First-principles data

Within r²SCAN+rVV10, the reaction BuSH → C4H9S* + H* (by C-H scission; BuSH = butanethiol) on bare ruthenium(0001) (1.01 nm² supercell) is found to have a Bader net atomic charge of the reacting Ru at the saddle point of 0.07 e, a Bader net atomic charge of the reacting C at the saddle point of -0.22 e and a Bader net atomic charge of the reacting H at the saddle point of -0.01 e.